* GaCoOsZr (space group #216): PBEsol V/N 14.5 Å^3/atom
* Ru4Ti3Mg (space group #166), on the lattice of MgTi3Fe4: r2SCAN C33 302.4 GPa, C44 108.0 GPa, νH 0.311, polycrystalline longitudinal sound velocity 6.389 km s⁻¹, vt (polycrystal) 3.345 km s⁻¹, θD^el 460.0 K